First-principles data

crystal & system & method & remark & min. d(H–Ta), adsorbate H to surface Ta [Å] & maximum adsorption-induced H–H bond length change [Å] \\
\hline
clean c-TaN(100) substrate, distorted, after H2 adsorption & associative (non-dissociative) adsorption at 0.65 nm⁻² & r2SCAN+rVV10 & the thin slab distorts; the surface is metastable, as it has a lower form & 2.24 & 0.022 \\